| Crystal | Symmetry | Method | Result |
|---|---|---|---|
| Sc3CrC4 | Immm | r2SCAN+rVV10 | theoretical band gap 0.00 eV |
| SrMnPF | P4/nmm | HSE06 | HSE06 birefringence at 193 nm 0.829; refractive index n at 193 nm from the HSE06 band structure 1.83 |
| Al3Ga4Th2 | No. 64 | Ziman's formula (on r2SCAN's electron-phonon coupling, with PBEsol's spin-orbit correction) | phonon-limited temperature coefficient of resistivity α (300 K) 0.358 % per K |
| CuLaRh | No. 62 | Meep, on r2SCAN | WGP extinction ratio at 365 nm 29.5 dB; transmittance of the wire-grid polariser at a wavelength of 365 nm 67 % |